DFT results

The (010) surface of VTaO4 (space group P21/c) (7.0 Å film) was studied in HSE06, where its ⟨d_NN⟩ equals 1.915 angstrom, its distance between the top and bottom atomic planes of the slab equals 6.789 angstrom and its shortest interatomic distance equals 1.843 angstrom. A (001) surface slab of F3Ir2O2 (approximately 11 Å thick, indexed in the ordered unit cell, with Br on the outermost F sites) was studied in LDA, where its spin polarisation near the Fermi level equals 8.70 % and its maximum site-projected spin moment equals 0.559 μ_B. Within LDA, the (001) Ag3Al surface (space group C2/c) (11.7 Å thin film) is found to have an electron work function of 4.95 eV. Within rVV10, P substituting for S in TiPtSTe3 (space group P3m1) (1 in 4) is found to have a substitutional energy of 1.25 eV.